When 2H-MoSe2 (P63/mmc) with V on 12.5% of the Mo sites (2.0×10²¹ cm⁻³) (bulk layered crystal, periodic array of neutral dopants, at the undoped r2SCAN+rVV10 lattice, no spin-orbit coupling) is calculated with r2SCAN on r2SCAN+rVV10 geometries (remark: not checked against measurements), the mean energy of the majority-spin V d level in the valence band (above the valence band edge) is -0.770 eV, the bottom of the majority-spin V d level in the valence band (above the valence band edge) is -1.08 eV, the top of the majority-spin V d level in the valence band (above the valence band edge) is -0.180 eV, the filling of the majority-spin V d level in the valence band is 96 % and the share on V of the majority-spin V d level in the valence band is 30 %.